DFT results

## Sc6InGa2 (Immm)
r²SCAN results
width of hyperbolic range: 0.00 eV
mean interband ε2 from 800 to 2500 nm: 37

## BaSrHfSnO6 (F-43m)
r²SCAN results
distance to the next valence band: 0.00 eV

## AgCd3Zr3F20 (P63/m)
r²SCAN shifted to the HSE06 gap results
refractive index at long wavelengths: 1.63
electronic permittivity: 2.66
refractive index at 589 nm: 1.76
birefringence at long wavelengths: 0.327
birefringence at 589 nm: 0.612
onset of direct absorption at 1 per μm: 2.85 eV

## Ca7Rh20B14 (Fmmm)
r²SCAN results
mean Bader basin volume (Ca): 12.5 Å³
mean Bader basin volume (Rh): 17.0 Å³
mean Bader basin volume (B): 8.0 Å³

## L12 LaPd3 (Pm-3m)
r²SCAN results
permittivity at 633 nm (ε1): 26
permittivity at 633 nm (ε2): 14

## SrMgSn (P4/nmm)
r²SCAN results
states at Fermi level with spin-orbit coupling: 0.04 per eV per atom

## FeV(PO4)2 (P21/m)
r²SCAN+U results
bulk over shear modulus: 1.19
longitudinal sound speed: 6.20 km/s
transverse sound speed: 3.91 km/s
mean sound speed: 4.30 km/s
Debye temperature: 565 K
minimum lattice thermal conductivity: 1.5 W/(m K)

## ScSnF7 (P2_1/c), 119Sn Mössbauer spectroscopy
r²SCAN results
isomer shift against CaSnO3 or SnO2 (Sn): -0.40 mm/s
quadrupole splitting (Sn): 0.29 mm/s
field gradient Vzz (Sn): -3.33 ×10²¹ V/m²
field gradient's asymmetry (Sn): 0.59

## Zr5Sn4 (P6_3/mcm)
r²SCAN results
colour CIELAB (L*): 74
colour CIELAB (a*): 4
colour CIELAB (b*): 2
colour CIELAB (C*): 5

## C7H11N3O5 (P2_1)
r²SCAN+rVV10 results
electron density of states mass: 19 m_e
effective density of conduction states at 300 K: 2e+21 per cm³
distance to the next conduction band: 0.00 eV
hole mass: 12 m_e
hole density of states mass: 8.2 m_e
effective density of valence states at 300 K: 5.9e+20 per cm³

## FePd2Pt5 (I4/mmm)
r²SCAN results
reflectance (450 nm): 70 %
reflectance (550 nm): 72 %
reflectance (633 nm): 73 %
reflectance (650 nm): 73 %

## Ag3IrCl6F2 (C2/m)
r²SCAN results
plasma frequency: 1.09 eV
rms Fermi velocity: 1.34 ×10⁵ m/s
resistivity times mean free path: 60.5 ×10⁻¹⁶ Ω m²
lowest plasma frequency: 0.73 eV
highest plasma frequency: 1.26 eV
resistivity times mean free path along best axis: 41.4 ×10⁻¹⁶ Ω m²

## KPtGe2 (Cmcm)
r²SCAN results
width of hyperbolic range: 0.00 eV
mean interband ε2 from 800 to 2500 nm: 20

## Y5Pd4Pt (P4/mmm)
r²SCAN results
states at Fermi level with spin-orbit coupling: 0.53 per eV per atom

## Sr2Ag3Zn2 (C2/m)
r²SCAN results
plasma frequency: 4.61 eV
rms Fermi velocity: 6.38 ×10⁵ m/s
resistivity times mean free path: 16.0 ×10⁻¹⁶ Ω m²
lowest plasma frequency: 3.71 eV
highest plasma frequency: 5.13 eV
resistivity times mean free path along best axis: 13.6 ×10⁻¹⁶ Ω m²

## ThNiAs (I41md)
r²SCAN results
electrons per atom (filled shells, As 4s): 1.4
band centre from the Fermi level (filled shells, As 4s): -11.76 eV
electrons per atom (filled shells, As 4p): 3.7
band centre from the Fermi level (filled shells, As 4p): -4.00 eV